With r2SCAN+rVV10, we obtain for a sheet of Bi4Sb2Te9 in C2/m (1 layer) an electron affinity χ of 4.33 eV.
Calculations on a (110) slab of zinc blende Si₀.₅Ge₀.₅ (film thickness: 5.9 Å, termination: H) with PBEsol yield an electron affinity χ of 3.23 eV.